Computed values

compound & space group & theory & result \\
\hline
BiSbAs2Se2 & C2/m & r2SCAN+D3(BJ) & average distance d$_{avg}$ from Bi to the 5 nearest atoms 2.888 Å; average distance d$_{avg}$ from Sb to the 5 nearest atoms 2.872 Å \\
BiSbSe$_4$ & P$\bar{1}$ & r2SCAN+D3(BJ) & average distance d$_{avg}$ from Bi to the 5 nearest atoms 2.898 Å \\
BiSb3As4Se4 & Cm & r2SCAN+D3(BJ) & average distance d$_{avg}$ from Bi to the 5 nearest atoms 2.879 Å; average distance d$_{avg}$ from Sb to the 5 nearest atoms 2.857 Å \\